Calculated properties

With transition-state theory on r2SCAN+rVV10 (no better than guessing on published processes), we obtain for the initial uptake of MoCl5 after the inhibitor acetone (100 Pa; a full layer wherever it stays) on bare Mo(110) surface relative to amorphous SiO2 with 4.1 OH nm⁻² (precursor pressure at the surface 10 Pa) (remark: this method missed its lab check on sticking probabilities; first steps on ideal surfaces, not a film's selectivity; one patch of a glass that a learned potential made; the slab has a lower form; this approach missed its lab check on selectivity; uptake on Mo(110) is rough; uptake on SiO2 may be too low) a log10(R_Mo(110)/R_SiO2) for uptake at 250 °C of 0.9.